Formula & Symmetry & Functional & Largest single-site spin moment (m_max) [Bohr magnetons] \\
\hline
Cu2CoF6 & P-3m1 & PBE+U & 2.850 \\